Computed values

When the two-step Ru(C6H6)(1,3-CHD) → CH3OH dosing sequence for thermal atomic layer deposition of Ru on the (0001) face of Ru (doses: 10 Pa for 2 s then 100 Pa for 10 s, with 5 s purges, chd: 1,3-cyclohexadiene) is calculated with a mean-field microkinetic model on r²SCAN+rVV10//rev-vdW-DF2 (worse than guessing on published processes) (remark: this model missed its lab check; the model has no sink for the precursor's carbon, so any that stays limits growth; self-limited growth, with solid C favoured; growth that counts as self-limited may still rise with the dose), the net Ru growth per cycle (200 °C) is 5.7 atoms/nm².